At the PBEsol level, Cd₃MnS₃Se [#123] (remark: not the ground state) shows a 589 nm reflectivity of 32.26 %, a real part of the complex refractive index at 589 nm of 3.553, a real part of the complex refractive index at 193 nm of 1.388 and an Im(ñ) at 193 nm of 1.889.
According to r²SCAN, CdHfF₆ [#123] ((001)-plane biaxial strain: -1.5%) (remark: doubtful: differences from other cells or methods may come from unequal k-meshes, smearings or other settings) has a 589 nm reflectivity of 2.585 %, a real part of the complex refractive index at 589 nm of 1.383 and an Im(ñ) at 589 nm of 0.002.
At the SOGGA level, CoSnNi₆ [#123] shows a 589 nm reflectivity of 66.72 %, a real part of the complex refractive index at 589 nm of 2.244, an Im(ñ) at 589 nm of 4.056, a real part of the complex refractive index at 193 nm of 1.278 and an Im(ñ) at 193 nm of 2.030.
At the revTPSS level, CrRh₂Pb [#139] ((001)-plane biaxial strain: +2%) shows a 589 nm reflectivity of 64.72 %, a real part of the complex refractive index at 589 nm of 3.539, an Im(ñ) at 589 nm of 4.418, a real part of the complex refractive index at 193 nm of 1.665 and an Im(ñ) at 193 nm of 1.966.